First-principles data

At the rev-vdW-DF2 level, the reaction AlH(iPr-amd)* → AlH* + iPr-amd* on Al-terminated NiAl(100) (iPr-amd: N,N'-diisopropylacetamidinate) (remark: the barrier may be too low, as DFT didn't follow the whole path) shows a r(Al···N) of the scissile bond in the transition structure of 2.47 Å, a transition-state imaginary-mode wavenumber with immobile slab atoms, sign dropped of 46 cm^-1, a net Bader charge of the adsorbate at the transition state of -0.95 e and a ZPE correction to the forward barrier of 0.01 eV.

According to rev-vdW-DF2, Al(CH2CHCH2)(N(CH3)2)* → Al(CH2CHCH2)* + N(CH3)2* on the Al-terminated Ni2Al3(10-11) surface has a r(Al···N) of the scissile bond in the transition structure of 2.92 Å, a transition-state imaginary-mode wavenumber with immobile slab atoms, sign dropped of 154 cm^-1 and a ZPE correction to the forward barrier of -0.05 eV.